Computed values

- InAgCs2Cl6 double perovskite in #225: r2SCAN meta-GGA max. AOFM for longitudinal acoustic waves 29.59 10⁻¹⁵ s³/kg, maximum Brillouin figure of merit n⁷p²/(ρv) 381.8 10⁻⁹ m² s/kg, mean refractive index change per unit pressure 21.20 10⁻³ per GPa, maximum stress-optic coefficient 26.81 per TPa